DFT results

crystal	space group	system	functional	remark	result
orthorhombic Pt7Ge4	Imm2	constrained to the Ni7Ge4 lattice	DFT (PBEsol)	-	computed E_gap 0.00 eV
BaPbAl4S8	P422	-1.5% biaxial strain in the (100) plane	hybrid DFT (HSE06)	-	atomic volume 24.0 Å^3/atom
Y3FeIn5	P-62m	-	DFT-LDA	not the ground state; doubtful: it includes the strain energy of another functional's geometry	ΔE_f -0.46 eV/atom
rhombohedral Sc2Te2S	R-3m	-	r2SCAN+D3(BJ)	-	ΔE_f -1.64 eV/atom
tetragonal CSe2	P42/mnm	under an applied pressure of 2 GPa	optB86b-vdW	doubtful	hole effective mass (harmonic mean over directions) 0.636 mₑ
rhombohedral InGaP2	R3m	R3m chemical order, 12% hetero-pairs	DFT (r2SCAN)	-	ΔE_f -0.41 eV/atom
Hg4Zn3Te7	R3m	R3m order with 29% unlike pairs	PET-OMAD-S (machine-learned potential)	-	ΔE_f -0.23 eV/atom
TaCuTe5	Cmcm	-	rVV10	-	min. optical phonon freq. at Γ (imag. as negative) 24.82 cm-1